First-principles data

We ran PBEsol + harmonic transition-state theory on rescaled r2SCAN geometries and vibrations on diffusion of interstitial fluorine in hexagonal VN [P-6m2, #187] (kick-out of N by F, fastest direction, nearly isotropic, 1 bar each of HF and H2, dilute limit, no compound formation) (remark: not checked against measurements; a lower path may have been missed) and found that its log₁₀ of the permeability Φ (atoms m⁻¹ s⁻¹) at 100 °C is -103.0, its log₁₀ of the permeability Φ (atoms m⁻¹ s⁻¹) at 400 °C is -49.0 and its log₁₀ of the permeability Φ (atoms m⁻¹ s⁻¹) at 800 °C is -24.0.
We ran r2SCAN+rVV10 on the etch step (*O)2SiF2 + H2O(g) → (*O)SiF2(OH) + *OH (H2O breaking the Si-O back bond; once the site has reacted with 1 HF) on α-cristobalite SiO2(101) with 4.9 NH2 per nm² (1.63 nm² cell) (remark: the surface is metastable, as it has a lower form; charges from the smooth valence density) and found that its total Bader charge of the gas-derived atoms in the adsorbed product state is -0.13 e.
We ran r2SCAN molecular dynamics on a recoiling B atom in BN [F-43m] (bonded to 4 N, 184-atom cell at 0 K, kicked about 3° off [110], 38° from pointing at a bonded neighbour, on a line that passes 0.1 Å from the B atom 2.5 Å ahead) and found that its largest single-atom E_kin excluding the struck atom, following a recoil of 29.7 eV is 3.6 eV, its largest single-atom E_kin excluding the struck atom, following a recoil of 32.6 eV is 4.5 eV, its largest single-atom E_kin excluding the struck atom, following a recoil of 35.7 eV is 5.6 eV, its largest single-atom E_kin excluding the struck atom, following a recoil of 42.8 eV is 8.3 eV, its largest single-atom E_kin excluding the struck atom, following a recoil of 51.4 eV is 12.2 eV and its largest single-atom E_kin excluding the struck atom, following a recoil of 61.6 eV is 17.1 eV.
When interstitial C in BiSbTe3 [P2/m] (an ordered alloy, in the growth that favours it most, with chemical potentials relative to the elements of 0 eV for C) is calculated with r2SCAN+rVV10 with HSE06 band edges (remark: an unsure finite-size correction; a lower state may be missing; not checked against measurements), the ΔEf(q = +4) with the Fermi energy at the VBM is 3.96 eV, the ΔEf(q = +3) with the Fermi energy at the VBM is 3.95 eV, the ΔEf(q = +1) with the Fermi energy at the VBM is 4.38 eV, the ΔEf(q = -2) with the Fermi energy at the VBM is 4.35 eV and the formation energy ΔEf with the Fermi level at the center of the bandgap is 3.75 eV.
When adsorbed CHCCHCHCC on Rh(100) is calculated with RPBE//rev-vdW-DF2 (remark: the same calculation in rev-vdW-DF2 missed its lab check), the energy of formation from CH4(g) and H2(g) is 7.54 eV.
We ran transition-state theory on PBE0-D3(BJ) on the gas-phase reaction Cr(Me-amd)3 + H2O → Cr(OH)(Me-amd)2 + HMe-amd (Me-amd: N,N'-dimethylacetamidinato) (remark: not checked against measurements; the saddle lies below the separated products; a lower saddle may have been missed; the barrier from the reactants' complex may be much higher) and found that its log10(k′/s⁻¹), with k′ the pseudo-first-order rate constant at 100 Pa co-reactant and 200 °C is -1.3, its log10(k′/s⁻¹), with k′ the pseudo-first-order rate constant at 100 Pa co-reactant and 300 °C is -0.7 and its log10(k′/s⁻¹), with k′ the pseudo-first-order rate constant at 100 Pa co-reactant and 400 °C is -0.3.
We ran PBEsol ΔSCF on r2SCAN+rVV10 geometries on a surface Cu atom (bonded to 7 Cu, and to Zn of the adsorbate; level with the adsorbate-free surface's top heavy atom; one of 4 alike) beside the adsorbed product of the step ZnEt2 → ZnEt* + Et* on bare Cu(110) surface (adsorption density 0.93 nm⁻²) (remark: its lab check passed, but had no case like this; the product may have lower forms) and found that its Cu 2p3/2 binding energy (referenced to the Fermi level, calibrated to one measured line) is 932.53 eV and its Cu 2p3/2 BE shift from the substrate signal is -0.28 eV.
When the clean Mo(211) surface after uptake of 6.2 S atoms/nm² (0.97 nm² surface cell) is calculated with r2SCAN+rVV10 (remark: from a provisional projection; r2SCAN+rVV10's magnetism here may be an artefact), the initial-state average ICOHP of the back bonds to Mo left unbroken, for surface Mo that gains 1 added S neighbors is -2.28 eV and the final-state average ICOHP of the unbroken back bonds to Mo of surface Mo atoms having 1 added S neighbors is -2.10 eV.
We ran HSE06 on r2SCAN geometries on an In atom (bonded to 5 O; 3.21 Å from the defect) at interstitial H (charge -1; as H on metal; nearest metals In at 1.9 Å, In at 1.9 Å, Ga at 2.3 Å, In at 3.2 Å and Ga at 3.3 Å) in amorphous In-Ga oxide (In:Ga = 2:1) (remark: such values missed their lab check, which had only other elements; a learned potential made the glass; usually not the lowest form at this charge) and found that its ¹¹⁵In C_Q is 207 MHz.
When a metal with a share of the trapped electrons at interstitial H (charge -1; with two electrons trapped on metals) in amorphous Ga-Zn mixed oxide with a molar Ga-to-Zn ratio of 5:1 is calculated with LAK ΔSCF on r2SCAN geometries (remark: not checked against measurements; a learned potential made the glass; some sites may ionize in a larger cell; some sites aren't minima in HSE06; most sites include a lasting rearrangement of the glass), the 1-standard-deviation spread of the Ga 2p XPS chemical shift over the 57 sites at which that atom is gallium is 0.30 eV.
We ran ωB97X-D3(BJ) on the TS of the protolysis GeH4(g) + CH3SH(g) → GeH3SCH3(g) + H2(g) (on the singlet surface) and found that its unsigned imaginary frequency νi is 1650 cm⁻¹, its r(Ge–H) for the extra bond linking the two reactants is 2.08 Å, its Ge-H MBO (additional reactant–reactant bond) is 0.12 and its net Hirshfeld charge on the first reactant moiety is 0.02 e.
When P on Si's site in Si2N2O [Cmc21] (net spin 1 μB at charge 0 and 0 μB at charge -1) is calculated with r2SCAN (remark: one charge is never the lowest (negative U); it has rearranged away from the named sites; this method missed its lab check), the (-1/0) defect level above the top of the valence band is 3.30 eV and the (-1/0) defect level below the bottom of the conduction band is 2.33 eV.